DFT results

crystal  symmetry  theory  cell volume per atom [Å^3/atom]
CuAg₂PS₄  Aem2  PBEsol  19
NiCuCa₂Si₄  Imm2  HISS  18